Simulation summary

Task: estimate the GGA-PBE result for Ba2HfTaO6 (P4/mmm, #123) (uniaxial strain ε = -1.2% along [001]).
Answer: avg. transverse strain εT 0.243 %

Q: What does GGA-PBEsol give for Al8BC5 (R-3m, #166) ([0001] axis strained by +1.6%, remaining dimensions unchanged)?
A: The calculated E_gap is 0.00 eV.

Task: estimate the GGA-PBE result for CaSn2O5 (Cmcm, #63) (remark: doubtful: it includes the strain energy of another functional's geometry).
Answer: ΔHf -1.79 eV per atom

Task: estimate the mBJ result for Zn4S3Se (Pm).
Answer: calculated E_gap 3.35 eV

Task: estimate the GGA-PBEsol result for PtSi (Pmmn) (on the lattice of NiSi).
Answer: DOS at the Fermi level 0.081 states/eV per atom

Q: What does optB88-vdW give for TiSSe (P3m1)?
A: The volume is 21.2 Å^3/atom.

Q: What does GGA-PBE give for MnFe2CoPd2 (P2/m) (on the lattice of MnFe2CoNi2)?
A: The net magnetic moment μ is 1.84 μ_B/atom.

Task: estimate the GGA-PBEsol result for MgScGaO4 (R3m, #160).
Answer: ε(0) 15.1

Q: What does optB88-vdW give for a sheet of ZrNBr (+2% biaxial strain in its plane)?
A: The strain energy is 10.12 meV/atom and the average in-plane stress σ2D (+ tensile, − compressive) is 3.140 N/m.

Task: estimate the GGA-PBE result for Pb2SnTiO6 (R3m, #160) (-2% (0001) biaxial strain).
Answer: calculated lowest direct band-gap energy E_dir 2.645 eV

Task: estimate the GGA-PBE result for LiWO3 (Pm-3m, #221).
Answer: ΔHf -2.13 eV per atom

Task: estimate the GGA-PBEsol result for Sc4IrPtGa2 (R-3m).
Answer: mean density of states in a window of roughly ±0.2 eV centred on EF 0.489 states/eV per atom

Q: What does GGA-PBEsol give for MgTiO3 (R-3c, #167)?
A: The calculated E_gap is 2.42 eV.
Experimentally, MgTiO3 (geikielite, R-3) has a band gap of 3.7 eV.

Q: What does GGA-PBE give for CaSO4 (F-43m, #216)?
A: The ε(0) is 3.4.
As measured, CaSO4 (anhydrite, Cmcm) has a static permittivity of 6.5 (at MHz frequencies).

Task: estimate the HSE06@PBE result for Al2TaNbO8 (Cm) (-1.2% biaxial strain in the (010) plane).
Answer: calculated lowest direct band-gap energy E_dir 5.944 eV

Q: What does r²SCAN give for Hf3Ge (Pm-3n, #223)?
A: The volume is 19.9 Å^3/atom.

Q: What does PET-OMAD-S (machine-learned potential) give for YPb2TaO6 (Amm2, #38) (uniaxial strain ε = +4.5% along [010])?
A: The minimum optical phonon frequency ω_min at the Γ point (imaginary modes negative) is 40.71 1/cm.

Task: estimate the GGA-PBE result for Pt2Ni3 (I4/mmm, #139).
Answer: net magnetic moment μ 0.52 μ_B/atom

Q: What does PBE+D3(BJ) give for Li2Be2CSe (P4mm, #99)?
A: The calculated lowest direct band-gap energy E_dir is 1.850 eV.

Q: What does DFT-LDA give for NbNBr (Pmn2_1, #31) (remark: doubtful: it includes the strain energy of another functional's geometry)?
A: The ΔHf is -1.10 eV per atom.

Task: estimate the MACE-MPA-0 (machine-learned potential) result for Cd3In2GeO8 (Cm, #8) (uniaxial strain ε = -1% along [100]).
Answer: volume 14.2 Å^3/atom

Task: estimate the optB86b-vdW result for VWGe2Si2 (P4/mmm) (+2% biaxial strain in the (001) plane).
Answer: calculated E_gap 0.00 eV

Q: What does MACE-MPA-0 (machine-learned potential) give for ZrTi3Si4 (Pm)?
A: The bulk elastic modulus is 144 GPa.

Q: What does GGA-PBEsol give for ScYO3 (R-3c, #167)?
A: The calculated lowest direct band-gap energy E_dir is 3.428 eV.